Al₂NP (P3m1) was studied in rev-vdW-DF2, where its lowest optical phonon at the zone centre (negative if imaginary) equals 147.0 cm⁻¹. Pt2IrAg (C2/m) was studied in SevenNet-l3i5 (machine-learned potential), where its lowest optical phonon at the zone centre (negative if imaginary) equals 59.42 cm⁻¹. Within PET-OMAD-S (machine-learned potential), ordered InP₀.₂₅As₀.₂₅Sb₀.₅ (R3m) is found to have a lowest optical phonon at the zone centre (negative if imaginary) of 27.65 cm⁻¹. θ-TaN (P-6m2) was studied in PBEsol, where its lowest optical phonon at the zone centre (negative if imaginary) equals 531.9 cm⁻¹. intermetallic TiAl (P6̄m2) (+1.6% (112̄0) biaxial strain) was studied in PBE, where its lowest optical phonon at the zone centre (negative if imaginary) equals 160.9 cm⁻¹. Within PBE, ordered Cd₀.₅Zn₀.₅Te (P4̄m2) is found to have a lowest optical phonon at the zone centre (negative if imaginary) of 46.20 cm⁻¹. Within PBE, nickel magnesium germanide (Ni₂MgGe) (Fm3̄m) (remark: doubtful) is found to have a lowest optical phonon at the zone centre (negative if imaginary) of 120.6 cm⁻¹. CaSeO4 (F-43m) was studied in SevenNet-l3i5 (machine-learned potential), where its lowest optical phonon at the zone centre (negative if imaginary) equals -243.1 cm⁻¹. Within PBEsol, alpha-Sc (under 1.5 GPa pressure) is found to have a lowest optical phonon at the zone centre (negative if imaginary) of 138.1 cm⁻¹. Al2AsSb (P-4m2) was studied in PBEsol, where its lowest optical phonon at the zone centre (negative if imaginary) equals 73.58 cm⁻¹. Cu3Au-type MnPt₃ was studied in PBE, where its lowest optical phonon at the zone centre (negative if imaginary) equals 115.7 cm⁻¹. Within PW91, SiGe (Pmma) is found to have a lowest optical phonon at the zone centre (negative if imaginary) of 99.17 cm⁻¹.